DFT results

HfGeSi2O8 (C222) by DFT-PBE (remark: doubtful: it includes the strain energy of another functional's geometry) => energy of mixing from HfSiO4 and GeSiO4 in the I-4m2 structure 37.57 meV/atom